{"formula": "SnSiGe2", "sg": "P3m1", "case": "+4.5% uniaxial strain along [1-100]", "xc": "GFN1-xTB (tight binding)", "cell volume per atom [Å3/atom]": 26.0}
{"formula": "HfAu4", "sg": "I4/m", "case": "+0.5% uniaxial strain along [001]", "xc": "LDA (VWN)", "mean density of states in a window of roughly ±0.2 eV centred on E_F [states/eV per atom]": 0.283}
{"formula": "AgBiF6Li2", "sg": "R3", "xc": "PBEsol", "G_VRH [GPa]": 17.80, "Young's modulus E in the Hill approximation [GPa]": 46.45, "c11 [GPa]": 76.37, "c12 [GPa]": 39.05, "c13 [GPa]": 22.31}
{"formula": "Mo3P", "sg": "Pm-3n", "case": "on the lattice of V3P", "xc": "r2SCAN", "λ_ep": 0.568, "electron mean free path at 300 K [nm]": 7.139}